Task: estimate the HISS result for an O vacancy near the interface of SiO<sub>2</sub> on strain-relaxed Si<sub>0.25</sub>Ge<sub>0.75</sub>(001) (1.6 Å from interface 2 in a-SiO<sub>2</sub>, coordinated by 2 Si) (remark: one site in one model; shallow levels aren't counted).
Answer: thermodynamically stable charge state for all Fermi levels in the Si<sub>0.25</sub>Ge<sub>0.75</sub> gap 0.00 e